{"formula": "AlHBr2 adsorbed on Mo(110)", "xc": "optB88-vdW//rev-vdW-DF2", "remark": "the same calculation in rev-vdW-DF2 missed its lab check on binding energies; some starts fell apart, so it may be short-lived", "harmonic free energy of adsorption at 10 Pa (200 °C) [eV]": -1.56, "harmonic free energy of adsorption at 10 Pa (300 °C) [eV]": -1.30, "harmonic free energy of adsorption at 10 Pa (400 °C) [eV]": -1.04}